[r²SCAN+DMFT at 600 K with a fixed double counting, paramagnetic] CoP (Pnma), double counting: fixed, bands: r2scan, kelvin: 600: calculated paramagnetic-phase band gap from dynamical mean-field theory = 0.0 eV, DMFT mass renormalization = 1.30, coefficient of the T-linear electronic heat capacity per formula unit in DMFT = 2.8 mJ/(mol K²), largest PM-state long-lived site magnetic moment along one axis calculated with DMFT = 0.10 μ_B, maximum DMFT instantaneous local moment √⟨m_z²⟩ = 1.32 μ_B
[DFT (r2SCAN)] Fe7Nb2Ti3 (No. 164): bulk modulus B = 148 GPa
[r²SCAN+U] AsMoO4 (No. 9): maximum local magnetic moment = 1.64 μ_B, volume magnetization μ0M = 0.00 T, energy of the lowest non-ferromagnetic order relative to the ferromagnetic state = -46 meV per magnetic atom
[DFT (r2SCAN)] AlC28Li2S8V3 (No. 148): shear modulus G = 63 GPa, Young's modulus E = 154 GPa
[DFT (r2SCAN)] C2Mo7 (No. 14): ΔEf = 0.0 eV/atom
[DFT (r2SCAN)] indium disilicate (No. 12), (110) facet: surface formation energy = 1.0 J m-2
[DFT (r2SCAN)] BaBiF7Sn (No. 14): volume = 17 A^3/atom
[r²SCAN+U+rVV10] O3Pb2Ti (No. 6): ΔEf = -2.0 eV/atom